Simulation summary

gas-phase reaction AlMe2Br → AlMe2 + Br; PBE0-D3(BJ); length of the Al-Br bond to the dissociating ligand before dissociation: 2.271 angstrom; cumulative Wiberg-Mayer bond order of the leaving ligand to the remaining fragment: 1.00; relaxed bond force constant k$_{relaxed}$ for the bond that dissociates: 194 N/m; q$_{Bader}$(LG), reactant (LG = leaving group): -0.82 e; electronic dissociation energy with fragments kept at their geometries in the reactant: 455 kJ mol⁻¹
gas-phase reaction AlBr3 → AlBr2 + Br; PBE0-D3(BJ); length of the Al-Br bond to the dissociating ligand before dissociation: 2.225 angstrom; cumulative Wiberg-Mayer bond order of the leaving ligand to the remaining fragment: 1.03; relaxed bond force constant k$_{relaxed}$ for the bond that dissociates: 229 N/m; q$_{Bader}$(LG), reactant (LG = leaving group): -0.77 e; electronic dissociation energy with fragments kept at their geometries in the reactant: 413 kJ mol⁻¹